Computed values

When a Ga atom (bonded to 4 O at 1.80 to 1.92 Å) in amorphous InGaZnO4 (cooled at 270 K/ps) (defect-free, quenched sample 3) is calculated with HSE06 on r2SCAN geometries (remark: such values missed their lab check; a learned potential made the glass), the C_Q (e²qQ/h) of ⁷¹Ga is 20.4 MHz.